First-principles data

DFT-PBEsol gives wz-AlN with a cation-site In concentration of 33.3% ((0001) film, equibiaxial strain +1%, one SQS realization (Al32In16N48), lowest unconstrained path found for polarization switching in 48 f.u.) (remark: not checked against measurements) a switching barrier of 85.3 meV per formula unit.
DFT (LDA) gives a 5-layer stack of WS2 in AbA CaC AbA CaC AcA stacking (stacking listed bottom to top, anions in uppercase) (remark: not checked against measurements) a spacing between the facing atomic planes of layers 1 and 2 (from the bottom) of 2.939 Å, a spacing between the facing atomic planes of layers 2 and 3 (from the bottom) of 2.942 Å, a spacing between the facing atomic planes of layers 3 and 4 (from the bottom) of 2.942 Å and a spacing between the facing atomic planes of layers 4 and 5 (from the bottom) of 2.949 Å.
rev-vdW-DF2 predicts that the reaction CH3CCH2* → CH3CCH* + H* on Al-terminated γ-TiAl(110) (remark: this method missed its lab check) has an activation barrier from the adsorbed reactant of 0.29 eV.
r²SCAN+rVV10 predicts that vacancy-compensated Sr-doped Pca2₁ HfO2, Sr on 6.25% of cation sites and vacancies on 3.12% of O sites ((111) layer biaxially strained by +2%, one Hf30Sr2O62 quasirandom cell, no configurational averaging) (remark: the polar phase is strongly distorted) has a density of 9.913 g/cm³ and an effective polar phonon frequency of 260 cm-1.
r²SCAN+rVV10 gives a freestanding (110)-oriented tetragonal ZrO2 (P42/nmc) thin film with a thickness of 6 cation layers (Miller indices referred to a 3.6 × 3.6 × 5.2 Å cell, 3 H2O adsorbed per 26 Å² surface cell on each side) (remark: not checked against measurements) a spacing between cation layers 1 and 2 (counted from the surface, mean of both faces) of 2.542 Å, a spacing between cation layers 2 and 3 (counted from the surface, mean of both faces) of 2.538 Å and a spacing between cation layers 3 and 4 (counted from the surface, mean of both faces) of 2.546 Å.
rev-vdW-DF2 gives NHNH(ads) on Mo(110) a zero-point energy change on adsorption of 0.06 eV, a net Bader charge on the adsorbate of -0.97 e, a work function change on adsorption (one adsorbate per 1.12 nm²) of -0.55 eV and a highest harmonic wavenumber of the adsorbate of 3349 cm-1.
transition-state theory on rev-vdW-DF2//r²SCAN+rVV10 predicts that the reaction MoF6 → MoF5* + F* at a full inhibitor layer of 3-hexyne (bound by hexyne → C6H9* + ½ H2; 3.4 per nm²) on clean (110) surface of tungsten (cell footprint 1.48 nm², gas pressure set to 10 Pa) (remark: not checked against measurements; a product has no bond to the surface, and might desorb; each molecule is taken to wait as the bound ion; from a constrained structure, not a true saddle; its electronic state is in doubt; the adsorbed precursor is ionized, so this holds only at about one per cell; the product can fall back, so it assumes a further step that takes 1 s; with estimated vibrations) has a log10 of the net rate per site in s⁻¹, ignoring competing reactions (250 °C) of -3.5, a log10 of the net rate per site in s⁻¹, ignoring competing reactions (400 °C) of -5.6 and a log10 of the net rate per site in s⁻¹, ignoring competing reactions (550 °C) of -6.8.
ωB97M(2)//PBE0-D3(BJ) gives the gas-phase reaction TaCl5(SMe2) → TaCl5 + Me2S (remark: not checked against measurements) a bond dissociation enthalpy at 298 K of 94.6 kJ/mol.